Computed values

BaCu2SnGe (P4/nmm); r2SCAN; CIE 1976 lightness: 72; a* coordinate in CIELAB color space: 7; colour coordinate b*: 6; C* value in CIELAB color space: 9
CaGa$_7$ (C2/m); r2SCAN; CIE 1976 lightness: 90; a* coordinate in CIELAB color space: -1; colour coordinate b*: 0.00; C* value in CIELAB color space: 1
Sc4ZrIn3 (I4/mmm); r2SCAN; CIE 1976 lightness: 78; a* coordinate in CIELAB color space: -2; colour coordinate b*: 8; C* value in CIELAB color space: 8
CrNiIr$_2$ (I4/mmm); r2SCAN; CIE 1976 lightness: 84; a* coordinate in CIELAB color space: 1; colour coordinate b*: -3; C* value in CIELAB color space: 3
Mg$_7$Au$_2$Ga (P3m1); r2SCAN; CIE 1976 lightness: 85; a* coordinate in CIELAB color space: -3; colour coordinate b*: -2; C* value in CIELAB color space: 4
Cu3MgFe4O12 (Im-3); r²SCAN+U; CIE 1976 lightness: 58; a* coordinate in CIELAB color space: 3; colour coordinate b*: -5; C* value in CIELAB color space: 6
Sr4PdCu3 (Pmm2); r2SCAN; CIE 1976 lightness: 80; a* coordinate in CIELAB color space: 0.00; colour coordinate b*: 12; C* value in CIELAB color space: 12
Ca$_3$Ag$_2$Zn (Cmmm); r2SCAN; CIE 1976 lightness: 77; a* coordinate in CIELAB color space: 3; colour coordinate b*: 4; C* value in CIELAB color space: 5
FeCoGa$_2$ (P4/mmm); r2SCAN; CIE 1976 lightness: 77; a* coordinate in CIELAB color space: 1; colour coordinate b*: 5; C* value in CIELAB color space: 5
MgIn3Sn4 (P4/mmm); r2SCAN; CIE 1976 lightness: 94; a* coordinate in CIELAB color space: 0.00; colour coordinate b*: 0.00; C* value in CIELAB color space: 0.00
Fe5Al3 (Im-3m); r2SCAN; CIE 1976 lightness: 75; a* coordinate in CIELAB color space: 2; colour coordinate b*: 4; C* value in CIELAB color space: 4
Hf4AuGaC2 (P-6m2); r2SCAN; CIE 1976 lightness: 73; a* coordinate in CIELAB color space: -4; colour coordinate b*: 7; C* value in CIELAB color space: 8
YbH2 (Fm-3m); r2SCAN; CIE 1976 lightness: 36; a* coordinate in CIELAB color space: 32; colour coordinate b*: -2; C* value in CIELAB color space: 32
CuAg$_4$Ga$_2$ (Cmmm); r2SCAN; CIE 1976 lightness: 88; a* coordinate in CIELAB color space: -1; colour coordinate b*: 2; C* value in CIELAB color space: 2
BaSrRh2In4 (Amm2); r2SCAN; CIE 1976 lightness: 76; a* coordinate in CIELAB color space: 1; colour coordinate b*: 6; C* value in CIELAB color space: 6
Sr$_2$Pd$_6$BP (R$\bar{3}$m); r2SCAN; CIE 1976 lightness: 76; a* coordinate in CIELAB color space: 0.00; colour coordinate b*: 11; C* value in CIELAB color space: 11
La$_4$Rh$_3$Ga$_{16}$ (P4/mmm); r2SCAN; CIE 1976 lightness: 82; a* coordinate in CIELAB color space: -1; colour coordinate b*: 2; C* value in CIELAB color space: 2
Y3PdIn3Ge2 (P-62m); r2SCAN; CIE 1976 lightness: 76; a* coordinate in CIELAB color space: 2; colour coordinate b*: -6; C* value in CIELAB color space: 6
Mg$_2$CoB$_6$ (Pbam); r2SCAN; CIE 1976 lightness: 71; a* coordinate in CIELAB color space: -1; colour coordinate b*: 2; C* value in CIELAB color space: 2
ScMgNiCu (F-43m); r2SCAN; CIE 1976 lightness: 75; a* coordinate in CIELAB color space: 5; colour coordinate b*: 4; C* value in CIELAB color space: 6
Ba$_2$Ag$_3$Sn$_6$ (P$\bar{6}$2m); r2SCAN; CIE 1976 lightness: 81; a* coordinate in CIELAB color space: 4; colour coordinate b*: -1; C* value in CIELAB color space: 4
BaW$_{16}$O$_{42}$(P$_2$O$_7$)$_2$ (C2/m); r²SCAN+U; CIE 1976 lightness: 36; a* coordinate in CIELAB color space: 38; colour coordinate b*: -1; C* value in CIELAB color space: 38
LaNi$_2$Ge$_2$ (P4/nmm); r2SCAN; CIE 1976 lightness: 73; a* coordinate in CIELAB color space: -2; colour coordinate b*: 8; C* value in CIELAB color space: 8
Ba$_3$GaSb$_2$O$_9$ (P$\bar{3}$m1); r2SCAN; CIE 1976 lightness: 27; a* coordinate in CIELAB color space: 11; colour coordinate b*: -10; C* value in CIELAB color space: 15